According to HSE06 on r²SCAN geometries, InGaZnO4 (R3m) with Hf on 25% of the Ga sites (3.1×10²¹ cm⁻³) (crystal with Ga and Zn in separate layers, periodic array of neutral dopants, at the undoped r2SCAN lattice, no spin-orbit coupling) (remark: this method missed its lab check; the Fermi level is uncertain) has a Fermi level above the valence band edge of 4.953 eV and a rise of the absorption edge of 1.964 eV.
According to HSE06 on r²SCAN geometries, Si3Ge (P-4m2) with As on 6.25% of the Ge sites (7.5×10²⁰ cm⁻³) (ordered alloy, periodic array of neutral dopants, at the undoped r2SCAN lattice, no spin-orbit coupling) (remark: this method missed its lab check; the sampled k-points may miss some valleys) has a Fermi level above the valence band edge of 1.276 eV, an optical effective mass of the electrons of 0.432 m_e and a unscreened plasma energy of 1.55 eV.
At the HSE06 on r²SCAN geometries level, selenium-doped InAs (F-43m) with a dopant concentration of 6.6×10²⁰ atoms/cm³ (3.7% of the arsenic replaced) (neutral dopants in a periodic supercell, lattice constants fixed at the undoped r2SCAN+rVV10 values, without SOC) (remark: this method missed its lab check; the sampled k-points may miss some valleys) shows a Fermi level above the valence band edge of 1.760 eV, a rise of the absorption edge of 1.489 eV, an optical effective mass of the electrons of 0.236 m_e and a unscreened plasma energy of 1.96 eV.
According to LAK on r²SCAN geometries, Zn-site-doped ZnO (P63mc, [Nb]/([Nb]+[Zn]) = 6.25%, N_Nb = 2.6×10²¹ cm⁻³) (neutral dopants in a periodic supercell, undoped r2SCAN lattice parameters, without SOC) (remark: the same calculation in HSE06 missed its lab check; the Fermi level is uncertain) has a Fermi level above the valence band edge of 3.130 eV and a rise of the absorption edge of 1.882 eV.
According to TASK on r²SCAN geometries, sulfur-doped InAs (F-43m) with a dopant concentration of 2.8×10²⁰ atoms/cm³ (1.56% of the arsenic replaced) (neutral dopants in a periodic supercell, lattice constants fixed at the undoped r2SCAN+rVV10 values, without SOC) (remark: the same calculation in HSE06 missed its lab check; the sampled k-points may miss some valleys) has a Fermi level above the valence band edge of 1.765 eV, a rise of the absorption edge of 1.209 eV, an optical effective mass of the electrons of 0.263 m_e and a unscreened plasma energy of 1.21 eV.
According to LAK on r²SCAN geometries, ZnO:H (P6_3mc, N_H = 8.8×10²⁰ cm⁻³, substitutional on 2.08% of the O sublattice) (neutral dopants in a periodic supercell, lattice constants fixed at the undoped r2SCAN values, 3m site symmetry, without SOC) (remark: the same calculation in HSE06 missed its lab check; another form is close in energy, and other methods may prefer it) has a Fermi level above the valence band edge of 2.505 eV, a rise of the absorption edge of 1.158 eV, an optical effective mass of the electrons of 0.481 m_e and a unscreened plasma energy of 1.59 eV.
At the HSE06 on r²SCAN geometries level, bulk Si (Fd-3m) containing Bi_Si defects at a site fraction of 0.781% (3.9×10²⁰ cm⁻³) (neutral dopants in a periodic supercell, undoped r2SCAN lattice parameters, without SOC) (remark: this method missed its lab check) shows a Fermi level above the valence band edge of 1.258 eV, an optical effective mass of the electrons of 0.334 m_e and a unscreened plasma energy of 1.26 eV.
According to TASK on r²SCAN geometries, Al-doped InGaZnO₄ (R3m, 4% of Zn sites, 4.9×10²⁰ cm⁻³) (crystalline, separate Ga and Zn layers, periodic dopants (q = 0), undoped r2SCAN cell, w/o SOC) (remark: the same calculation in HSE06 missed its lab check) has a Fermi level above the valence band edge of 3.376 eV, a rise of the absorption edge of 0.714 eV, an optical effective mass of the electrons of 0.370 m_e and a unscreened plasma energy of 1.35 eV.
According to LAK on r²SCAN geometries, Nb-doped InGaZnO₄ (R3m, 11.1% of Zn sites substituted, 1.4×10²¹ cm⁻³) (crystalline, separate Ga and Zn layers, periodic dopants (q = 0), undoped r2SCAN cell, w/o SOC) (remark: the same calculation in HSE06 missed its lab check; the Fermi level is uncertain) has a Fermi level above the valence band edge of 3.491 eV and a rise of the absorption edge of 1.522 eV.
According to LAK on r²SCAN geometries, SiGe (F-43m) with Bi on 0.926% of the Si sites (2.2×10²⁰ cm⁻³) (ordered alloy, periodic array of neutral dopants, at the undoped r2SCAN lattice, no spin-orbit coupling) (remark: the same calculation in HSE06 missed its lab check; the Fermi level is uncertain) has a Fermi level above the valence band edge of 1.214 eV.
According to HSE06 on r²SCAN geometries, 4H-SiC (P63mc) with As on 2.78% of the Si sites (1.3×10²¹ cm⁻³) (periodic array of neutral dopants, site beside 4 C (quasi-cubic), at the undoped r2SCAN lattice, site symmetry 3m, no spin-orbit coupling) (remark: this method missed its lab check; another form is close in energy, and other methods may prefer it) has a Fermi level above the valence band edge of 3.436 eV, an optical effective mass of the electrons of 0.446 m_e and a unscreened plasma energy of 2.04 eV.
According to TASK on r²SCAN geometries, β-Ga₂O₃ (C2/m) containing Si_Ga defects at 6.3×10²⁰ cm⁻³ (1.67% of all Ga sites) (neutral dopant in a periodic supercell, site coordinated by 4 O, undoped r2SCAN lattice parameters, without SOC) (remark: the same calculation in HSE06 missed its lab check) has a Fermi level above the valence band edge of 4.809 eV, a rise of the absorption edge of 0.758 eV, an optical effective mass of the electrons of 0.408 m_e and a unscreened plasma energy of 1.46 eV.
At the TASK on r²SCAN geometries level, Nb-doped InGaZnO₄ (R3m, 6.25% of Zn sites, 7.7×10²⁰ cm⁻³) (crystalline, separate Ga and Zn layers, periodic dopants (q = 0), undoped r2SCAN cell, w/o SOC) (remark: the same calculation in HSE06 missed its lab check; dopant states pin the Fermi level, so the carrier count is an estimate) shows a Fermi level above the valence band edge of 3.732 eV, a rise of the absorption edge of 1.064 eV, an optical effective mass of the electrons of 0.450 m_e and a unscreened plasma energy of 1.71 eV.
According to LAK on r²SCAN geometries, β-Ga₂O₃ (C2/m) containing Ta_Ga defects at 6.3×10²⁰ cm⁻³ (1.67% of all Ga sites) (neutral dopant in a periodic supercell, site coordinated by 6 O, undoped r2SCAN lattice parameters, without SOC) (remark: the same calculation in HSE06 missed its lab check) has a Fermi level above the valence band edge of 4.100 eV, a rise of the absorption edge of 0.863 eV, an optical effective mass of the electrons of 0.402 m_e and a unscreened plasma energy of 1.47 eV.
At the LAK on r²SCAN geometries level, bulk Ge (Fd-3m) containing P_Ge defects at a site fraction of 1.56% (6.8×10²⁰ cm⁻³) (periodic dopants in the neutral charge state, undoped r2SCAN lattice vectors, spin-orbit effects omitted, bottom of the conduction band taken at L) (remark: the same calculation in HSE06 missed its lab check; the sampled k-points may miss some valleys) shows a Fermi level above the valence band edge of 1.063 eV, a rise of the absorption edge of 0.305 eV, an optical effective mass of the electrons of 0.188 m_e and a unscreened plasma energy of 2.24 eV.
According to LAK on r²SCAN geometries, phosphorus-doped 4H-SiC (P6_3mc) containing 3.0×10²¹ cm⁻³ of substitutional P_Si (6.25% of that sublattice) (neutral dopant in a periodic supercell, quasi-cubic site with 4 C neighbors, undoped r2SCAN lattice parameters, 3m site symmetry, without SOC) (remark: the same calculation in HSE06 missed its lab check; another form is close in energy, and other methods may prefer it; the Fermi level is uncertain) has a Fermi level above the valence band edge of 3.313 eV.
According to TASK on r²SCAN geometries, the F-43m phase of InAs with Sn-for-In substitution at 6.25% of the In positions (doping level 1.1×10²¹ cm⁻³) (neutral dopants in a periodic supercell, lattice constants fixed at the undoped r2SCAN+rVV10 values, without SOC) (remark: the same calculation in HSE06 missed its lab check; the sampled k-points may miss some valleys) has a Fermi level above the valence band edge of 1.796 eV and a rise of the absorption edge of 1.280 eV.
At the TASK on r²SCAN geometries level, the F-43m phase of GaAs with Se-for-As substitution at 6.25% of the As positions (doping level 1.4×10²¹ cm⁻³) (neutral dopants in a periodic supercell, undoped r2SCAN lattice parameters, without SOC) (remark: the same calculation in HSE06 missed its lab check; the Fermi level is uncertain; the sampled k-points may miss some valleys) shows a Fermi level above the valence band edge of 2.352 eV and a rise of the absorption edge of 0.909 eV.
According to r2SCAN, tin-doped GaAs (F-43m) with a dopant concentration of 3.4×10²⁰ atoms/cm³ (1.56% of the gallium replaced) (neutral dopants in a periodic supercell, undoped r2SCAN lattice parameters, without SOC) (remark: the same calculation in HSE06 missed its lab check; the Fermi level is uncertain; the sampled k-points may miss some valleys) has a Fermi level above the valence band edge of 1.530 eV and a rise of the absorption edge of 0.647 eV.
At the LAK on r²SCAN geometries level, C2/m β-Ga₂O₃ with 5.56% Br-for-O substitution (3.2×10²¹ dopants per cm³) (periodic array of neutral dopants, site beside 3 Ga (1 of them tetrahedral), at the undoped r2SCAN lattice, no spin-orbit coupling) (remark: the same calculation in HSE06 missed its lab check; forms that distort the whole host were lower) shows a Fermi level above the valence band edge of 4.743 eV, a rise of the absorption edge of 1.510 eV, an optical effective mass of the electrons of 0.650 m_e and a unscreened plasma energy of 2.59 eV.
According to r2SCAN, the 3C polytype of SiC (F-43m) with arsenic substituting for 3.12% of the carbon at a dopant density of 1.5×10²¹ cm⁻³ (neutral dopants in a periodic supercell, undoped r2SCAN lattice parameters, without SOC) (remark: the same calculation in HSE06 missed its lab check; the Fermi level is uncertain) has a Fermi level above the valence band edge of 2.139 eV.
At the TASK on r²SCAN geometries level, Ge-doped InGaZnO₄ (R3m, 11.1% of In sites substituted, 1.4×10²¹ cm⁻³) (crystalline, separate Ga and Zn layers, periodic dopants (q = 0), undoped r2SCAN cell, w/o SOC) (remark: the same calculation in HSE06 missed its lab check) shows a Fermi level above the valence band edge of 3.695 eV, a rise of the absorption edge of 1.039 eV, an optical effective mass of the electrons of 0.479 m_e and a unscreened plasma energy of 1.98 eV.
At the r2SCAN level, the F-43m phase of SiGe with Bi-for-Ge substitution at 6.25% of the Ge positions (doping level 1.5×10²¹ cm⁻³) (ordered alloy supercell, periodic charge-neutral doping, pristine r2SCAN lattice constants, SOC not included) (remark: the same calculation in HSE06 missed its lab check; the Fermi level is uncertain; the sampled k-points may miss some valleys) shows a Fermi level above the valence band edge of 1.040 eV.
At the TASK on r²SCAN geometries level, P42/mnm SnO₂ containing 5.7×10²⁰ Ta atoms/cm³ in place of 2.08% of the Sn atoms (neutral dopants in a periodic supercell, undoped r2SCAN lattice parameters, without SOC) (remark: the same calculation in HSE06 missed its lab check) shows a Fermi level above the valence band edge of 3.509 eV, a rise of the absorption edge of 0.985 eV, an optical effective mass of the electrons of 0.365 m_e and a unscreened plasma energy of 1.47 eV.